Calculated properties

formula & system & functional & remark & O K-edge onset energy relative to that of the same atom in the defect-free cell [eV] & ΔE$_{centroid}$ (O K-edge XAS, relative to the same atom without the defect) [eV] \\
\hline
non-crystalline In-Ga oxide of metal composition In:Ga = 2:1 & O atom (of a hydroxyl; neighbours In at 2.17 Å (which has 6 O), In at 2.20 Å (6 O), In at 2.44 Å (6 O); H at 1.020 Å; 1.02 Å from the defect) at interstitial H (charge +1; as a hydroxyl; nearest metals In at 2.5 Å, In at 2.6 Å, In at 2.8 Å, Ga at 2.8 Å and In at 3.1 Å) & LAK with a full core hole on r2SCAN geometries & such values missed their lab check; a learned potential made the glass & 1.98 & 0.94 \\
non-crystalline In-Ga oxide of metal composition In:Ga = 1:2 & O atom (of a hydroxyl; neighbours Ga at 1.93 Å (which has 5 O), In at 2.41 Å (7 O); H at 0.971 Å; 0.97 Å from the defect) at interstitial H (charge +1; as a hydroxyl; nearest metals Ga at 2.3 Å, In at 2.7 Å, Ga at 3.1 Å, In at 3.3 Å and Ga at 3.3 Å) & r2SCAN with half a core hole & such values missed their lab check; a learned potential made the glass & 2.52 & 1.31 \\
non-crystalline In-Zn oxide of metal composition In:Zn = 1:2 & O atom (neighbours Zn at 2.04 Å (which has 4 O), In at 2.06 Å (4 O), In at 2.13 Å (4 O); 1.87 Å from the defect) at an O vacancy (charge +2; the missing O was bonded to 4 In; nearest metals In at 2.1 Å, In at 2.2 Å, In at 2.4 Å, In at 2.8 Å and Zn at 3.0 Å) & LAK with a full core hole on r2SCAN geometries & such values missed their lab check; a learned potential made the glass; includes a lasting rearrangement of the glass & -0.63 & 0.15 \\
amorphous Ga-Zn oxide (Ga:Zn = 1:5) & O atom (neighbours Zn at 1.79 Å (which has 3 O), Zn at 1.91 Å (4 O), Zn at 1.91 Å (4 O); 3.02 Å from the defect) at an O vacancy (charge 0; the missing O was bonded to 1 Ga and 2 Zn; nearest metals Ga at 1.5 Å, Zn at 1.5 Å, Zn at 2.2 Å, Zn at 3.2 Å and Zn at 3.6 Å) & r2SCAN with a full core hole & such values missed their lab check; a learned potential made the glass & -0.31 & 0.21 \\
amorphous Ga-Zn oxide (Ga:Zn = 2:1) & O atom (neighbours Ga at 1.82 Å (which has 4 O), Ga at 1.92 Å (5 O), Ga at 1.94 Å (4 O); 2.7 Å from the defect) at an O vacancy (charge 0; the missing O was bonded to 2 Ga and 1 Zn; nearest metals Zn at 1.5 Å, Ga at 1.6 Å, Ga at 1.8 Å, Ga at 3.1 Å and Ga at 3.3 Å) & r2SCAN with a full core hole & such values missed their lab check; a learned potential made the glass & -0.45 & 0.05 \\
non-crystalline In-Ga oxide of metal composition In:Ga = 1:5 & O atom (neighbours Ga at 1.86 Å (which has 4 O), Ga at 1.90 Å (4 O), Ga at 1.92 Å (4 O); 3.82 Å from the defect) at an O vacancy (charge +2; the missing O was bonded to 1 In and 2 Ga; nearest metals In at 1.9 Å, Ga at 2.0 Å, Ga at 2.6 Å, Ga at 2.7 Å and In at 3.3 Å) & r2SCAN with a full core hole & such values missed their lab check; a learned potential made the glass; includes a lasting rearrangement of the glass & 0.65 & -0.16 \\
amorphous In-Ga-Zn oxide (In:Ga:Zn = 1:4:1) & O atom (neighbours Ga at 1.85 Å (which has 4 O), In at 2.06 Å (4 O), Zn at 2.06 Å (4 O); 3.37 Å from the defect) at an O vacancy (charge +2; the missing O was bonded to 1 In, 1 Ga and 1 Zn; nearest metals Ga at 2.0 Å, Zn at 2.3 Å, In at 2.8 Å, Ga at 3.1 Å and Zn at 3.1 Å) & r2SCAN with a full core hole & such values missed their lab check; a learned potential made the glass; includes a lasting rearrangement of the glass & -0.21 & -0.38 \\
amorphous indium gallium zinc oxide with an atomic ratio of In:Ga:Zn = 2:1:3 & O atom (of a hydroxyl; neighbours Zn at 2.06 Å (which has 4 O), In at 2.28 Å (5 O), In at 2.38 Å (5 O); H at 0.981 Å; 0.98 Å from the defect) at interstitial H (charge +1; as a hydroxyl; nearest metals Zn at 2.4 Å, In at 2.7 Å, In at 2.7 Å, Zn at 2.9 Å and Zn at 3.0 Å) & r2SCAN with half a core hole & such values missed their lab check; a learned potential made the glass & 1.81 & 1.16 \\
amorphous In-Ga-Zn oxide (In:Ga:Zn = 3:1:1) & O atom (neighbours In at 2.08 Å (which has 5 O), In at 2.20 Å (6 O), In at 2.22 Å (5 O), In at 2.34 Å (5 O); 2.47 Å from the defect) at an O vacancy (charge +2; the missing O was bonded to 3 In and 1 Zn; nearest metals In at 2.2 Å, In at 2.4 Å, Zn at 2.7 Å, In at 2.7 Å and Zn at 2.9 Å) & r2SCAN with half a core hole & such values missed their lab check; a learned potential made the glass & -0.33 & -0.07 \\
amorphous indium gallium zinc oxide with an atomic ratio of In:Ga:Zn = 4:1:1 & O atom (neighbours In at 2.02 Å (which has 5 O), In at 2.03 Å (6 O), Zn at 2.09 Å (5 O); 3.99 Å from the defect) at an O vacancy (charge +2; the missing O was bonded to 4 In; nearest metals In at 2.0 Å, In at 2.6 Å, In at 2.6 Å, In at 2.7 Å and In at 3.6 Å) & r2SCAN with a full core hole & such values missed their lab check; a learned potential made the glass; includes a lasting rearrangement of the glass & -0.30 & -0.21 \\
amorphous indium gallium zinc oxide with an atomic ratio of In:Ga:Zn = 2:3:1 & O atom (neighbours Ga at 1.80 Å (which has 4 O), In at 2.09 Å (5 O), In at 2.15 Å (5 O); 3.24 Å from the defect) at an O vacancy (charge +2; the missing O was bonded to 2 Ga and 1 Zn; nearest metals Ga at 1.7 Å, Ga at 2.3 Å, Zn at 2.5 Å, Ga at 3.4 Å and Zn at 3.7 Å) & r2SCAN with a full core hole & such values missed their lab check; a learned potential made the glass; includes a lasting rearrangement of the glass & -1.03 & -0.05 \\
amorphous indium gallium zinc oxide with an atomic ratio of In:Ga:Zn = 1:2:1 & O atom (neighbours Ga at 1.87 Å (which has 5 O), Ga at 1.88 Å (3 O), In at 2.08 Å (5 O); 2.57 Å from the defect) at an O vacancy (charge 0; the missing O was bonded to 1 In and 2 Ga; nearest metals Ga at 1.6 Å, Ga at 1.6 Å, In at 2.9 Å, Ga at 3.1 Å and Zn at 3.1 Å) & r2SCAN with half a core hole & such values missed their lab check; a learned potential made the glass & -0.59 & -0.15 \\
non-crystalline Ga-Zn oxide of metal composition Ga:Zn = 1:2 & O atom (neighbours Zn at 1.80 Å (which has 3 O), Ga at 1.89 Å (4 O), Zn at 1.99 Å (5 O), Zn at 2.16 Å (4 O); 3.59 Å from the defect) at an O vacancy (charge +2; the missing O was bonded to 1 Ga and 3 Zn; nearest metals Zn at 2.5 Å, Zn at 2.7 Å, Zn at 2.8 Å, Zn at 2.9 Å and Ga at 3.0 Å) & r2SCAN with a full core hole & such values missed their lab check; a learned potential made the glass; includes a lasting rearrangement of the glass & 0.13 & 0.11 \\
amorphous In-Zn oxide (In:Zn = 1:1) & O atom (neighbours In at 2.07 Å (which has 5 O), In at 2.21 Å (6 O), In at 2.26 Å (6 O), In at 2.51 Å (5 O); 2.67 Å from the defect) at an O vacancy (charge 0; the missing O was bonded to 4 In; nearest metals In at 1.4 Å, In at 2.0 Å, In at 2.4 Å, In at 2.5 Å and Zn at 3.3 Å) & LAK with a full core hole on r2SCAN geometries & such values missed their lab check; a learned potential made the glass & -0.40 & -0.01 \\
amorphous InGaZnO4 of low density (4.75 g/cm³) & O atom (neighbours Zn at 1.85 Å (which has 3 O), Zn at 1.93 Å (4 O), In at 2.04 Å (4 O); 2.91 Å from the defect) at an O vacancy (charge 0; the missing O was bonded to 1 In and 1 Ga; nearest metals In at 1.6 Å, Ga at 1.6 Å, In at 3.2 Å, Zn at 3.6 Å and Ga at 3.8 Å) & r2SCAN with a full core hole & such values missed their lab check; a learned potential made the glass & 0.03 & -0.13 \\
amorphous In-Ga-Zn oxide (In:Ga:Zn = 1:3:2) & O atom (neighbours Ga at 1.90 Å (which has 4 O), Zn at 2.10 Å (4 O), In at 2.22 Å (5 O), In at 2.26 Å (6 O); 2.76 Å from the defect) at an O vacancy (charge +2; the missing O was bonded to 2 In, 1 Ga and 1 Zn; nearest metals Zn at 2.2 Å, In at 2.3 Å, In at 2.3 Å, Ga at 2.9 Å and Ga at 3.2 Å) & r2SCAN with a full core hole & such values missed their lab check; a learned potential made the glass & -0.61 & -0.12 \\
amorphous Ga2O3 & O atom (neighbours Ga at 1.82 Å (which has 5 O), Ga at 1.92 Å (5 O), Ga at 1.98 Å (5 O); 2.2 Å from the defect) at an O vacancy (charge 0; the missing O was bonded to 3 Ga; nearest metals Ga at 1.4 Å, Ga at 1.5 Å, Ga at 2.8 Å, Ga at 3.2 Å and Ga at 3.3 Å) & r2SCAN with half a core hole & such values missed their lab check; a learned potential made the glass & 0.02 & -0.58 \\
amorphous indium gallium zinc oxide with an atomic ratio of In:Ga:Zn = 1:1:2 & O atom (neighbours Ga at 1.85 Å (which has 4 O), Zn at 1.90 Å (4 O), Ga at 1.93 Å (3 O); 3.07 Å from the defect) at an O vacancy (charge 0; the missing O was bonded to 1 Ga and 2 Zn; nearest metals Zn at 1.6 Å, Ga at 1.6 Å, Zn at 2.1 Å, Zn at 3.3 Å and Ga at 3.3 Å) & r2SCAN with half a core hole & such values missed their lab check; a learned potential made the glass; includes a lasting rearrangement of the glass & -0.62 & -0.08 \\
amorphous indium gallium zinc oxide with an atomic ratio of In:Ga:Zn = 3:2:1 & O atom (neighbours Ga at 1.84 Å (which has 4 O), In at 2.12 Å (5 O), In at 2.21 Å (6 O); 2.47 Å from the defect) at an O vacancy (charge 0; the missing O was bonded to 2 In and 2 Ga; nearest metals Ga at 1.7 Å, Ga at 1.8 Å, In at 2.0 Å, In at 2.4 Å and In at 3.5 Å) & r2SCAN with half a core hole & such values missed their lab check; a learned potential made the glass; includes a lasting rearrangement of the glass & -0.31 & -0.37 \\
amorphous In-Ga-Zn oxide (In:Ga:Zn = 1:1:4) & O atom (neighbours Ga at 1.90 Å (which has 4 O), Ga at 1.93 Å (4 O), Zn at 2.04 Å (4 O), In at 2.33 Å (5 O); 3.16 Å from the defect) at an O vacancy (charge 0; the missing O was bonded to 2 In and 2 Zn; nearest metals In at 1.5 Å, Zn at 1.8 Å, Zn at 2.2 Å, Ga at 3.0 Å and In at 3.1 Å) & LAK with a full core hole on r2SCAN geometries & such values missed their lab check; a learned potential made the glass & 0.84 & 0.28 \\
amorphous In-Ga oxide (In:Ga = 3:1) & O atom (neighbours In at 2.12 Å (which has 5 O), In at 2.21 Å (5 O), In at 2.21 Å (6 O), In at 2.23 Å (6 O); 2.67 Å from the defect) at an O vacancy (charge 0; the missing O was bonded to 4 In; nearest metals In at 1.8 Å, In at 2.0 Å, In at 2.4 Å, In at 2.6 Å and In at 3.3 Å) & LAK with a full core hole on r2SCAN geometries & such values missed their lab check; a learned potential made the glass; it may ionize in a larger cell & -0.38 & 0.01 \\